Computed values

r2SCAN and HSE06 predicts that monoclinic Na2Cu2TeO6 [C2/m] has a high-frequency relative permittivity of 3.31, an ionic dielectric constant ε_ion of 5.20, a real part of the refractive index of 1.82, a linear birefringence of 0.394, a below-gap reflectance of 0.084 and an electronic polarizability of 14.0 Å³ per formula unit. r2SCAN meta-GGA predicts that LiInP2O7 [P21] (remark: signs depend on the cell's orientation) has a second harmonic generation (SHG) coefficient d22 of -0.22 pm/V, a second harmonic generation (SHG) coefficient d14 of 0.17 pm/V, a second harmonic generation (SHG) coefficient d16 of 0.03 pm/V and a second harmonic generation (SHG) coefficient d23 of 0.03 pm/V. r2SCAN meta-GGA predicts that orthorhombic CaTeO4 [Pbcn] (at 600 K) has a median mean free path Λ of thermal energy carriers of 24 nm, a median group speed of heat-conducting phonon modes of 2.6 km/s and a τ_median of heat-conducting phonons of 7.8 ps. r2SCAN+U predicts that rhombohedral Y2MnSnO6 [R3] (remark: without LO-TO splitting) has a maximum zone-center phonon frequency (no LO-TO splitting) of 611 cm⁻¹. r2SCAN meta-GGA gives orthorhombic RbLiO [Pnma] a mean on-site interatomic force constant (IFC) for Rb of 41 N/m, a mean on-site interatomic force constant (IFC) for Li of 100 N/m and a mean on-site interatomic force constant (IFC) for O of 100 N/m. r2SCAN + spin-orbit coupling gives n-type conduction in monoclinic PbTaF7 [P2_1/m] a maximum S²σ/τ at 300 K of 6.9 ×10¹⁰ W/(m K² s), a maximum S²σ/τ at 600 K of 12 ×10¹⁰ W/(m K² s) and a maximum S²σ/τ at 900 K of 14 ×10¹⁰ W/(m K² s). HSE06 + spin-orbit coupling predicts that n-type conduction in trigonal BiScV2O8 [P-3m1] has a maximum S²σ/τ at 300 K of 8.3 ×10¹⁰ W/(m K² s), a maximum S²σ/τ at 600 K of 15 ×10¹⁰ W/(m K² s) and a maximum S²σ/τ at 900 K of 18 ×10¹⁰ W/(m K² s). r2SCAN meta-GGA gives rhombohedral MgSnF6 [R-3] (at 600 K) a phonon frequency below which 50% of the heat is carried for a grain size of 100 nm of 73 cm⁻¹ and a phonon frequency below which 90% of the heat is carried for a grain size of 100 nm of 224 cm⁻¹.